compound; case; theory; Wiberg bond order between the central Si and the leaving P; IAO atomic charge at the Si centre [e]; IAO charge on the leaving P [e]
the fourth transition state in the aqueous cleavage of the Si-P bond of SiF3-PH2 (a cluster model of phosphorus-doped silicon) by HF; "3 further explicit waters, etchant at 1 mol/L, associative path; at this point: Si-P breaks and H transfer"; ωB97M-V/SMD//B3LYP-D4; 0.22; 1.98; 0.13
second transition state in the aqueous oxidation of the Si-P bond of Si(OH)3-PH2 (a cluster model of phosphorus-doped silicon) by H2O2; "3 further explicit waters, etchant at 1 mol/L, multistep oxidation; at this point: P-O forms, Si-P breaks, O-O breaks and 2 H transfers"; ωB97M-V/SMD//B3LYP-D4; 0.58; 1.71; -0.30